Simulation summary

With BEEF-vdW on rev-vdW-DF2 geometries, we obtain for an ordered monolayer of the phosphonic acid C12H11O3P (R-PO(OH)2 → RPO3H* + H*, R = biphenyl-4-yl, H* on a surface anion) on bare GaN(10-10) (remark: not checked against measurements; a small difference, which magnifies errors; at one density or more, protons moved, so the layer isn't quite the equation's product) an incremental reaction energy per added molecule (2.43 → 3.04 nm⁻², negative if exothermic) of -6.1 eV and an incremental reaction energy per added molecule (3.04 → 4.06 nm⁻², negative if exothermic) of -1.7 eV.